First-principles data

CaLaY2Bi4 (P2/m) by r²SCAN+rVV10 → Re(ε) at 633 nm 5.7, imaginary part of the relative permittivity at 633 nm 8.5
Rh5Si3 (Pbam) by r²SCAN → Re(ε) at 633 nm 3.6, imaginary part of the relative permittivity at 633 nm 28
ScTiGa₂ (P4/mmm) by r²SCAN → Re(ε) at 633 nm 1.9, imaginary part of the relative permittivity at 633 nm 15
MoCrMn₄ (F4̄3m) by r²SCAN → Re(ε) at 633 nm 4.9, imaginary part of the relative permittivity at 633 nm 28
ZrRhZn₄ (F4̄3m) by r²SCAN → Re(ε) at 633 nm 12, imaginary part of the relative permittivity at 633 nm 33
Sr₂Cu₂SbP (P6̄m2) by r²SCAN → Re(ε) at 633 nm 21, imaginary part of the relative permittivity at 633 nm 13
Ag₃ZnGa₇ (C2/m) by r²SCAN → Re(ε) at 633 nm -26, imaginary part of the relative permittivity at 633 nm 28
Ca₃Ni₄In₇ (C2/m) by r²SCAN → Re(ε) at 633 nm -8.7, imaginary part of the relative permittivity at 633 nm 18